DFT results

trigonal BaTiP2S8 [P-3]
functional: r2SCAN shifted to the HSE06 gap
long-wavelength index of refraction: 2.91
high-frequency dielectric constant ε_∞: 8.46
589 nm refractive index: 3.86
long-wavelength refractive-index anisotropy: 0.038
birefringence Δn at 589 nm: 0.836
energy at which direct absorption first reaches 1 per micrometre: 1.69 eV

YIn2GaS6 [C2/c]
functional: r2SCAN+rVV10 shifted to the HSE06 gap
long-wavelength index of refraction: 2.40
high-frequency dielectric constant ε_∞: 5.75
589 nm refractive index: 2.54
long-wavelength refractive-index anisotropy: 0.075
birefringence Δn at 589 nm: 0.099
Abbe value: 12

FrPaS3 [Pm-3m]
functional: r2SCAN+rVV10 shifted to the HSE06 gap
long-wavelength index of refraction: 2.65
high-frequency dielectric constant ε_∞: 7.05
589 nm refractive index: 4.02
energy at which direct absorption first reaches 1 per micrometre: 2.08 eV
computed optical absorption onset relative to E_g: 0.00 eV
energy at which direct absorption first reaches 10 per micrometre: 2.13 eV

UIBrF [R3m]
functional: r2SCAN+rVV10 shifted to the HSE06 gap
long-wavelength index of refraction: 2.04
high-frequency dielectric constant ε_∞: 4.16
589 nm refractive index: 2.16
long-wavelength refractive-index anisotropy: 0.031
birefringence Δn at 589 nm: 0.119
energy at which direct absorption first reaches 1 per micrometre: 2.38 eV

monoclinic silicon dioxide (SiO2) [C2/m]
functional: r2SCAN shifted to the HSE06 gap
long-wavelength index of refraction: 1.37
high-frequency dielectric constant ε_∞: 1.88
589 nm refractive index: 1.38
long-wavelength refractive-index anisotropy: 0.001
birefringence Δn at 589 nm: 0.001
Abbe value: 87
observed: SiO2 (amorphous): refractive index = 1.46 (infrared), electronic permittivity = 2.25; SiO2 (quartz, P3121): size of the birefringence = 0.009 (approximate value)

Rb2SiF6 [P63mc]
functional: r2SCAN shifted to the HSE06 gap
long-wavelength index of refraction: 1.40
high-frequency dielectric constant ε_∞: 1.96
589 nm refractive index: 1.41
long-wavelength refractive-index anisotropy: 0.004
birefringence Δn at 589 nm: 0.004
Abbe value: 130
observed: Rb2SiF6 (Fm-3m): refractive index = 1.3534 (at 589 nm)

triclinic CuC4N10H10Br2 [P-1]
functional: r2SCAN+rVV10 shifted to the HSE06 gap
long-wavelength index of refraction: 1.77
high-frequency dielectric constant ε_∞: 3.13
589 nm refractive index: 1.81
long-wavelength refractive-index anisotropy: 0.204
birefringence Δn at 589 nm: 0.223
Abbe value: 26

orthorhombic copper manganese arsenide (MnCuAs) [Pnma]
functional: r2SCAN shifted to the HSE06 gap
long-wavelength index of refraction: 5.02
high-frequency dielectric constant ε_∞: 25.2
589 nm refractive index: 5.15
long-wavelength refractive-index anisotropy: 0.600
birefringence Δn at 589 nm: 1.215
energy at which direct absorption first reaches 1 per micrometre: 0.64 eV

rhombohedral TlIF6 [R-3m]
functional: r2SCAN shifted to the HSE06 gap
long-wavelength index of refraction: 1.77
high-frequency dielectric constant ε_∞: 3.15
589 nm refractive index: 1.82
long-wavelength refractive-index anisotropy: 0.006
birefringence Δn at 589 nm: 0.014
Abbe value: 22

triclinic Zn3(AsO4)2·4H2O [P-1]
functional: r2SCAN shifted to the HSE06 gap
long-wavelength index of refraction: 1.67
high-frequency dielectric constant ε_∞: 2.78
589 nm refractive index: 1.68
long-wavelength refractive-index anisotropy: 0.037
birefringence Δn at 589 nm: 0.037
Abbe value: 54

monoclinic Li3HfV2S6 [C2/m]
functional: r2SCAN shifted to the HSE06 gap
long-wavelength index of refraction: 2.85
high-frequency dielectric constant ε_∞: 8.10
589 nm refractive index: 2.64
long-wavelength refractive-index anisotropy: 0.787
birefringence Δn at 589 nm: 0.807
energy at which direct absorption first reaches 1 per micrometre: 1.18 eV

triclinic C8H4Cl12CuN6 [P-1]
functional: r2SCAN+rVV10 shifted to the HSE06 gap
long-wavelength index of refraction: 1.74
high-frequency dielectric constant ε_∞: 3.03
589 nm refractive index: 1.77
long-wavelength refractive-index anisotropy: 0.121
birefringence Δn at 589 nm: 0.134
Abbe value: 36